| Formula | Space group | System | Functional | Remark | me* [m_0] |
|---|---|---|---|---|---|
| AlNbO4 (aluminium niobate) | #119 | - | DFT (PBEsol) | doubtful | 0.53 |
| Ti2SnBaO6 | #123 | - | DFT (PBE) | doubtful | 0.62 |
| ZnMg2O3 | #164 | - | SCAN | - | 0.33 |
| AlGa2BN4 | #6 | - | rSCAN | - | 0.35 |
| SnMgO2 | #99 | - | DFT-LDA | - | 0.58 |
| ordered Sn0.5Si0.5C | #186 | +3% shear deformation between [1-100] and [0001] | DFT-LDA | doubtful | 0.32 |
| H2PbCo2As2O10 | #12 | - | DFT (PBE) | - | 1.15 |
| AlBiSc2O6 | #187 | - | TPSS | - | 0.66 |
| SnS2 | I-42d | +3.6% shear strain between [001] and [110] | revPBE | - | 0.31 |
| HgCd2S3 | #156 | - | DFT (PBEsol) | - | 0.05 |
| ZrGe3Si2N8 | #5 | +3% (001) biaxial strain, out-of-plane dimension fixed | DFT (PBEsol) | - | 0.29 |
| Li2SbPO6 | #148 | - | DFT-LDA | - | 0.66 |
| YAuK2Cl6 | #225 | constrained to the K2AuSbCl6 lattice | r2SCAN meta-GGA | doubtful | 0.50 |
| Ti3Ca2BaO9 | #65 | - | revPBE | - | 0.58 |
| GeO2 (germanium oxide) | #15 | - | r2SCAN meta-GGA | - | 0.45 |
| Zr2HfSiO8 | #38 | - | r2SCAN meta-GGA | - | 0.86 |